Calculated properties

r2SCAN+U and HSE06 predicts that alpha-VO(TeO3) has a high-frequency dielectric constant ε∞ of 4.92, an ε0 − ε∞ of 8.76, a RI of 2.22, a Δn of 0.155, a R (below Eg) of 0.143 and an electronic polarizability αe of 10.4 Å³ per formula unit.

hybrid DFT (HSE06) gives wurtz-kesterite Li2CoSnS4 a high-frequency dielectric constant ε∞ of 4.74, a RI of 2.18, a Δn of 0.054, a R (below Eg) of 0.137 and an electronic polarizability αe of 22.5 Å³ per formula unit.

DFT (r2SCAN) predicts that SrPdF4 (I4/mcm, no. 140) has a high-frequency dielectric constant ε∞ of 2.63, an ε0 − ε∞ of 3.20, a RI of 1.62, a Δn of 0.051, a R (below Eg) of 0.056 and an electronic polarizability αe of 7.62 Å³ per formula unit.

hybrid DFT (HSE06) predicts that Sr3FeO4F (I4/mcm, no. 140) has a high-frequency dielectric constant ε∞ of 3.45, a RI of 1.86, a Δn of 0.056, a R (below Eg) of 0.090 and an electronic polarizability αe of 14.1 Å³ per formula unit.

hybrid DFT (HSE06) gives La4V5Si4O22 (P-1, no. 2) a high-frequency dielectric constant ε∞ of 4.65, a RI of 2.16, a Δn of 0.335, a R (below Eg) of 0.134 and an electronic polarizability αe of 54.6 Å³ per formula unit.

hybrid DFT (HSE06) gives ZnTaO3 (P-1, no. 2) a high-frequency dielectric constant ε∞ of 5.01, a RI of 2.24, a Δn of 0.294, a R (below Eg) of 0.146 and an electronic polarizability αe of 9.34 Å³ per formula unit.

DFT (r2SCAN) gives TmCuS2 (Pnma, no. 62) a high-frequency dielectric constant ε∞ of 7.08, an ε0 − ε∞ of 7.17, a RI of 2.66, a Δn of 0.174, a R (below Eg) of 0.206 and an electronic polarizability αe of 12.8 Å³ per formula unit.

hybrid DFT (HSE06) gives K3MoO3(PO4) (C2/m, no. 12) a high-frequency dielectric constant ε∞ of 2.63, a RI of 1.62, a Δn of 0.035, a R (below Eg) of 0.056 and an electronic polarizability αe of 15.5 Å³ per formula unit.

r2SCAN and r2SCAN+rVV10 predicts that In2SiF6 (Fmmm, no. 69) has a high-frequency dielectric constant ε∞ of 3.32, an ε0 − ε∞ of 11.5, a RI of 1.82, a Δn of 0.188, a R (below Eg) of 0.085 and an electronic polarizability αe of 14.8 Å³ per formula unit.

hybrid DFT (HSE06) predicts that Mg2InNbO6 (R3, no. 146) has a high-frequency dielectric constant ε∞ of 3.97, a RI of 1.99, a Δn of 0.032, a R (below Eg) of 0.110 and an electronic polarizability αe of 13.3 Å³ per formula unit.

Measurements on As2Se3 (P21/c) find a refractive index of 2.966 (monoclinic, single crystal, at 632 nm, principal index n2, smaller of two listed). Measurements on As2Se3 (phase not stated) find an electronic permittivity of 8.8 (along c, 300 K). r2SCAN and r2SCAN+rVV10 predicts that monoclinic As2Se3 (P21/c) has a high-frequency dielectric constant ε∞ of 9.06, an ε0 − ε∞ of 2.40, a RI of 3.01, a Δn of 0.717, a R (below Eg) of 0.251 and an electronic polarizability αe of 22.8 Å³ per formula unit.

DFT (r2SCAN) predicts that alpha-Rb2C2O4 has a high-frequency dielectric constant ε∞ of 2.33, an ε0 − ε∞ of 3.60, a RI of 1.53, a Δn of 0.040, a R (below Eg) of 0.043 and an electronic polarizability αe of 9.80 Å³ per formula unit.

hybrid DFT (HSE06) predicts that LiAsF6·3H2O (P63mc) has a high-frequency dielectric constant ε∞ of 1.97, a RI of 1.40, a Δn of 0.026, a R (below Eg) of 0.028 and an electronic polarizability αe of 9.15 Å³ per formula unit.

hybrid DFT (HSE06) gives Cr(SO4)F (P-1, no. 2) a high-frequency dielectric constant ε∞ of 2.94, a RI of 1.72, a Δn of 0.077, a R (below Eg) of 0.069 and an electronic polarizability αe of 7.69 Å³ per formula unit.

In experiments on CsICl2 (R-3m), the refractive index is 1.611 (at 589 nm, in the basal plane). hybrid DFT (HSE06) gives CsICl2 (R-3m, no. 166) a high-frequency dielectric constant ε∞ of 3.32, a RI of 1.82, a Δn of 0.482, a R (below Eg) of 0.085 and an electronic polarizability αe of 14.3 Å³ per formula unit.

r2SCAN+U and HSE06 predicts that Cs2NaVF6 (C2/m, no. 12) has a high-frequency dielectric constant ε∞ of 2.24, an ε0 − ε∞ of 4.16, a RI of 1.50, a Δn of 0.006, a R (below Eg) of 0.039 and an electronic polarizability αe of 12.0 Å³ per formula unit.